Calculated properties

Within rVV10, C14H16N2Se6 [P-1] (at 4 GPa) is found to have an atomic volume of 10.2 Å³/atom.

Within PBEsol, Cs2LiCoC6N6 [#225] (remark: doubtful) is found to have a conduction-band effective mass of 5.47 m0.